DFT results

According to DD-r2SCAN, Pb on the Si site (Pb_Si) in α-quartz SiO2 (total magnetic moment 0 μB for q = 0 and 1 μB for q = -1) (remark: one vibration describes it poorly; such values missed their lab check) has a Huang Rhys factor (charge 0, from the geometry of charge -1) of 88, an effective phonon energy (charge 0, along the 0/-1 configuration coordinate) of 17 meV, a Huang Rhys factor (charge -1, from the geometry of charge 0) of 58, an effective phonon energy (charge -1, along the 0/-1 configuration coordinate) of 21 meV, an emission width at 0 K (electron capture at charge 0) of 0.51 eV and an emission width at 0 K (hole capture at charge -1) of 0.61 eV.
At the hybrid DFT (HSE06) level, interstitial N (N_i) in m-HfO2 (total magnetic moment 0 μB for q = -1 and 1 μB for q = -2) (remark: one charge is never the lowest (negative U); one vibration describes it poorly; such values missed their lab check) shows a Huang Rhys factor (charge -1, from the geometry of charge -2) of 90, an effective phonon energy (charge -1, along the -1/-2 configuration coordinate) of 32 meV and an effective phonon energy (charge -2, along the -1/-2 configuration coordinate) of 30 meV.